At the rev-vdW-DF2 level, Ni(CH2CHCH2) adsorbed on Si-terminated NiSi2(111) shows a shortest bond from adsorbate Ni to surface Si of 2.28 Å, a shortest bond from adsorbate Ni to surface Ni of 2.59 Å, a shortest bond from adsorbate C to surface Si of 1.93 Å, a longest C-H bond length within the adsorbate of 1.10 Å, a longest Ni-C bond length within the adsorbate of 2.13 Å and a longest C-C bond length within the adsorbate of 1.50 Å.